Crystal	Space group	Case	experiment	Method	Result
CaMg5P4	#164	-	-	LDA	calculated largest energy gap near the Fermi level 1.065 eV; calculated energy of the lowest unoccupied state relative to the highest occupied state 1.065 eV
Au4Cu3Zn	C2/m	Ni substituting for Cu (next to 8 Au and 4 Zn), 1 in 12	-	HSE06	substitution energy 0.4 eV
Y2Zr2N3	#12	-	-	GAM	near-Fermi-level density of states (DOS, window half-width ≈ 0.2 eV) 0.354 states/eV per atom
BiSbWO6	#8	-	-	PBEsol	formation energy from the elements -1.7 eV/atom
AlPSe3	#12	-	-	HSE06+D3(BJ)	calculated largest energy gap near the Fermi level 1.399 eV; calculated energy of the lowest unoccupied state relative to the highest occupied state 1.399 eV
ε-Fe2N-type W2C	-	-	a = 5.19, c = 4.724 Å (ε-Fe2N type, powder, neutron diffraction); W2C (β): density 17.2 g/cm³	r²SCAN	unit-cell edge length a 5.226 Å; length of lattice vector c 4.745 Å; mass per unit volume 16.85 g/cm3; mean distance to the closest neighbouring atom 2.100 Å; shortest interatomic distance d_min 2.095 Å
CV2	P-3m1	Bi substituting for V, 1 in 18	-	HSE06	near-Fermi-level density of states (DOS, window half-width ≈ 0.4 eV) 0.375 states/eV per atom
(100) Hf2Nb2CN2 surface	#44	4.4 Å film	-	PBEsol	work function φ 3.2 eV